Computed values

Calculations on MgZn₂O₃ in No. 156 with PBEsol yield a volume of 11.9 Å³/atom.

With MACE-MPA-0 (machine-learned potential), we obtain for In2CO in P4/mmm (remark: without LO-TO splitting) a top optical phonon of 400 cm-1.